orthorhombic BCuSe2 (Pna21, no. 33), T = 300 K | r²SCAN | lattice thermal conductivity 6.9 W/(m K) | isotopically pure lattice thermal conductivity 7.1 W/(m K) | lattice thermal conductivity in 100 nm grains 2.9 W/(m K) | lattice thermal diffusivity 3.3 mm²/s | isochoric heat capacity 2.09 MJ/(m³ K) | heat capacity weighted anharmonic linewidth percent of frequency 1.4
dolomite-type C2CaCoO6, T = 300 K | r2SCAN+U | lattice thermal conductivity 5.6 W/(m K) | isotopically pure lattice thermal conductivity 5.6 W/(m K) | lattice thermal conductivity in 100 nm grains 4.3 W/(m K) | lattice thermal diffusivity 2.3 mm²/s | isochoric heat capacity 2.43 MJ/(m³ K) | heat capacity weighted anharmonic linewidth percent of frequency 2.0